r2SCAN+rVV10 predicts that Zr (single atom) / free-standing 1L h-BN with one V_N (where it lands from above) (remark: this method missed its lab check) has a height above the mid-plane of the sheet of 1.98 angstrom.
PBEsol + Boltzmann transport with a constant mean free path predicts that ScCuSi (space group Pnma) (r2SCAN structure, axes b < a < c) (remark: the same calculation in r2SCAN missed its lab check) has a single-band carrier concentration at 295 K from the absolute value of the mean RH of 1.33 ×10²² cm⁻³ and a Hall mobility at 295 K divided by the mean free path in nm of 1.57 cm²/Vs.
PBEsol + Boltzmann transport with a constant relaxation time predicts that LaB6 (space group Pm-3m) (r2SCAN structure) (remark: the same calculation in r2SCAN missed its lab check on Hall coefficients for a constant mean free path) has a weak-field ordinary Hall coefficient at 295 K of -3.74 ×10⁻¹⁰ m³/C.
LAK + defect scattering theory predicts that antisite Zr on the Si sublattice in Zr2Si (dizirconium silicide) (space group I4/mcm) (remark: not checked against measurements) has an isotropic average of the dilute-limit defect resistivity per at.% of 81.0 μΩ cm per at.%.
r2SCAN with HSE06 band edges + a polaron self-interaction correction gives Al incorporated on the Zr sublattice in ordered Hf0.5Zr0.5O2 (space group P-1) (an ordered alloy) (remark: a charge may not be stable; this method missed its lab check on levels) a ZPL (e⁻ capture at q = 0) of 4.18 eV, a lattice reorganization energy λ (e⁻ capture, initial q = 0) of 1.30 eV, a mean phonon energy Eph for capture of an electron by the 0 charge state of 50 meV, a lower-bound Huang-Rhys factor for capture of an electron by the defect with charge 0 of 26.0, a classical nonradiative multiphonon (NMP) barrier for electron capture in charge state 0 of 1.60 eV and a FWHM at 300 K of the luminescence from electron capture by a centre of charge 0 of 0.69 eV.
r2SCAN+rVV10 gives a surface Zr atom (bonded to 6 O, and to Cl of the adsorbate; 1.2 Å below the adsorbate-free surface's top heavy atom) beside reacted SiH2Cl2 (split into SiH2 (on O) and 2 × Cl (on Zr)) on hydroxyl-covered monoclinic ZrO2(-111) with a bridging OH density of 4.5 × 10¹⁴ cm⁻² (coverage 0.75 per nm²) (remark: other products may be lower) a shortest Zr–O bond of 2.06 angstrom, a max. Zr-O bond distance of 2.49 angstrom and a zirconium–chlorine bond distance to the adsorbate of 2.60 angstrom.
rev-vdW-DF2//r2SCAN+rVV10 gives H2O2* on rutile TiO2(110) fluorinated with 5.2 on-top and 5.2 bridging F per nm² (coverage 0.87 per nm², intact) (remark: not checked against measurements; depends on the slab's thickness; the surface is metastable, as it has a lower form) an energy of adsorption, negative when adsorption is favorable of -0.36 eV.
r2SCAN with semicore states gives a Zn atom (bonded to 4 O at 1.96 to 2.08 Å) in amorphous InGaZnO4 with a low mass density of 5.24 g cm⁻³ (defect-free, quenched sample 2) (remark: such values missed their lab check; a learned potential made the glass) a C_Q(⁶⁷Zn) of 26.9 MHz.
DFT-r2SCAN gives Ge incorporated on the Si sublattice in 3C-silicon carbide (in its lowest form at each charge) (remark: not checked against measurements) a defect relaxation volume for q = 0 of 3.0 Å^3, a formation energy sensitivity to equibiaxial tensile strain in the (001) plane for the defect with charge 0, ∂E_form/∂ε of -57 meV/% and a strain derivative of the defect formation energy under uniaxial tension along [110], charge state 0 of -30 meV/%.
DFT-PBEsol gives antipolar o-Hf0.5Zr0.5O2 (Pbca) with Si substituted at 6.25% of the cation sites (clamped to the polar phase's (001) plane at +3% biaxial strain, in its own lowest orientation, one quasi-random Hf15Zr15Si2O64 cell) (remark: not checked against measurements) a shortest pseudocubic lattice parameter of 4.870 angstrom, an intermediate pseudocubic lattice parameter of 5.168 angstrom and a maximum pseudocubic lattice parameter of 5.441 angstrom.
r2SCAN+rVV10 gives Ni_6 supported on the 0.25 ML (2×2) phase of hcp-bound O on Ru(0001) (remark: the slab's magnetism may be an artefact; this method missed its lab check; reactions weren't searched for, so a lower one may exist) an energy of the configuration with broken surface bonds relative to the lowest-energy intact one of -0.83 eV.
LAK on r2SCAN geometries gives an O atom (bonded to 1 In, 1 Ga and 1 Zn; 3.74 Å from the defect) at interstitial H (charge -1; as a hydroxyl; nearest metals Ga at 2.3 Å, Zn at 2.4 Å, Zn at 2.5 Å, Ga at 2.6 Å and In at 2.8 Å) in amorphous oxide with a metal composition of In:Ga:Zn = 1:1:2 (remark: such values missed their lab check; a learned potential made the glass; metals trap two of the electrons, and in HSE06 such forms are almost never as stable as charge +1; includes a lasting rearrangement of the glass) a C_Q (e²qQ/h) of ¹⁷O of 5.59 MHz.
rev-vdW-DF2 predicts that an ordered monolayer of the thiol C11H24OS (R-SH → RS* + H*, R = 11-hydroxyundecyl, H* on a surface anion) on unmodified WO3(001) in the monoclinic phase (1.84 molecules per nm², 1 per cell) (remark: this kind of calculation missed its lab check; protons moved, so the layer isn't quite the equation's product) has a coating thickness t (highest atom of the surface before coating to highest atom of the monolayer, H ignored) of 5.6 angstrom.
PBE0-D3(BJ)//ωB97X-D3(BJ) predicts that the gas-phase dissociative electron attachment e⁻ + GeMe3Cl → GeMe2Cl⁻ + CH3 (remark: not checked against measurements) has a thermochemical threshold at 0 K of 1.41 eV.
DFT-r2SCAN predicts that a single interstitial Li atom in a-TiO2 (charge +1, mean over cells) (remark: a learned potential made the glass) has a Bader charge of Li at the transition state of migration of 0.88 e, a total spin magnetic moment at the top of the migration barrier of 0 μB, a Li nearest-neighbor distance at the top of the migration barrier of 1.71 angstrom and a host strain energy at the saddle point of the hop of 0.96 eV.
optB88-vdW//rev-vdW-DF2 predicts that the reaction CH4* → CH3* + H* on Al/Ni-terminated NiAl(110) precovered with 12.8 Al per nm² (0.94 nm² cell) (remark: not checked against measurements; the surface itself rearranges) has a reaction energy with each species adsorbed separately of 0.11 eV.
RPBE on r2SCAN geometries predicts that Cu hopping between interstitial positions in Ti (titanium) (space group P6_3/mmc) (remark: not checked against measurements) has a highest saddle-point energy along the Cu diffusion path relative to bulk Cu of 2.24 eV.
ωB97M-V/SMD//B3LYP-D4 predicts that the first transition state in the aqueous cleavage of the Si-Si bond of Si(SiH3)2(OH)-SiH3 (a cluster model of silicon) by HF2⁻ (3 further explicit waters, etchant at 1 mol/L, associative path; at this point: Si-F forms) has a bond order (Wiberg) of the Si–Si linkage to the departing fragment of 0.89, an IAO atomic charge at the Si centre of 0.61 e, an IAO partial charge of the leaving silicon atom of 0.27 e and a Wiberg bond index of the forming Si–F bond of 0.17.
rev-vdW-DF2 gives the band of the O-H stretch of OH bonded to Hf (one mode per cell) at the reacting site before the step O-H* + Hf(OMe)4 → O-Hf(OMe)3* + MeOH on (-111) facet of monoclinic HfO2 hydroxylated to 2.3 terminal and 2.3 bridging OH sites per nm² (1.3 nm² cell) (remark: not checked against measurements) an infrared intensity I⊥ (per cell, field perpendicular to the surface plane) of 12 km/mol.
rev-vdW-DF2 gives the surface reaction Zn(C2H5)F_ads → Zn(C2H5)_ads + F_ads on single-crystal W(110) (remark: this method missed its lab check; an adsorbate has partly split; no saddle, as the path falls straight to the products; the top lies below the separated reactants or products) an activation energy along the proposed path, from the adsorbed reactant of -0.03 eV.
ωB97M-V//PBE0-D3(BJ) predicts that the gas-phase reaction BMe3(OMe2) → BMe3 + Me2O (remark: this method missed its lab check) has a bond dissociation enthalpy at 298 K of 21.2 kJ/mol, a ΔGr at 298 K and 1 bar of -31 kJ/mol, a ΔGr at 500 K and 1 bar of -64 kJ/mol and a ΔGr at 700 K and 1 bar of -96 kJ/mol.
r2SCAN + Boltzmann transport with a constant relaxation time predicts that Lu5Ni2In4 (space group Pbam) (r2SCAN structure, axes c < a < b) (remark: this method missed its lab check on Hall coefficients for a constant mean free path; so anisotropic that a polycrystal's value can lie far from the mean) has an ordinary RH at 295 K (H ∥ a, low-field limit, negative if electron-like) of -1.77 ×10⁻¹⁰ m³/C, a weak-field ordinary Hall coefficient at 295 K with the magnetic field along the b axis of 2.24 ×10⁻¹⁰ m³/C, a normal Hall coefficient at 295 K in a weak magnetic field parallel to c (negative for n-type conduction) of -0.778 ×10⁻¹⁰ m³/C and an ordinary RH at 295 K (low-field limit, directional average, negative if electron-like) of -0.104 ×10⁻¹⁰ m³/C.
ωB97X-D3(BJ) predicts that gaseous Ni(OAc)⁺ (triplet, cation of: (acetato)nickel) has a stockholder (Hirshfeld) charge on Ni of 0.93 e, a Hirshfeld charge on the acetato ligand of 0.07 e, a Hirshfeld spin population on the Ni atom of 1.67 and a Hirshfeld spin population on the acetato ligand of 0.34.
transition-state theory on ωB97M-V//r2SCAN+rVV10 predicts that the reaction BCl3(g) + H* → BCl2* + HCl(g) (exchange with a surface group; the two bonds swap partners) at a surface Ge atom on H-passivated Ge(110) (1.36 nm² cell) (remark: not checked against measurements) has a log10 of the rate in s⁻¹ per unoccupied site for gas-phase reactant at 1 Torr crossing the barrier at 300 °C of -13.0, a log10 of the rate in s⁻¹ per unoccupied site for gas-phase reactant at 1 Torr crossing the barrier at 400 °C of -10.7, a log10 of the rate in s⁻¹ per unoccupied site for gas-phase reactant at 1 Torr crossing the barrier at 500 °C of -9.0, a log k (base 10, s⁻¹) referenced to the adsorbed state, T = 300 °C of -5.0, a log k (base 10, s⁻¹) referenced to the adsorbed state, T = 400 °C of -2.4 and a log k (base 10, s⁻¹) referenced to the adsorbed state, T = 500 °C of -0.5.